At the rev-vdW-DF2 level, the TaN(10-11) surface reaction Ta(NH2)F4* → Ta(NH2)F3* + F* (ε phase, N-terminated slab) shows a d_TS(Ta-F), breaking bond of 2.70 Å, a magnitude of the TS imaginary frequency with the slab atoms held fixed of 93 cm⁻¹, a net charge on the adsorbate at the saddle point (Bader partitioning) of -0.78 e and a zero-point energy correction to the forward activation energy of -0.02 eV.

At the ωB97M-V/SMD//B3LYP-D4 level, Si–O bond cleavage in Si(OSiH3)2(OH)-OSiH3 (a cluster model of SiO2) by H2O2 in aqueous solution with the reagent's O–O bond left intact (3 further explicit waters, etchant at 1 mol/L, associative path) (remark: this method missed its lab check; the change with temperature is unreliable) shows an effective activation Gibbs energy at 80 °C (maximum rise above the lowest preceding minimum, reactants included) of 97.0 kJ/mol and a log10 of the Eyring rate constant per bond (s⁻¹) at 80 °C and 1 M etchant of -1.5.